[RPBE//r²SCAN+rVV10] clean (110) surface of GaP, etch step *PH + HF(g) → F (on 1 Ga) + *PH-H (HF splitting its H-F bond; once the site has reacted with 1 HF), 1.25 nm^2 surface supercell (remark: not checked against measurements; other bonds change too): ΔE_rxn for the same dissociation from isolated reactants to the lowest-energy product located (not necessarily the bonding shown in the equation) = -0.32 eV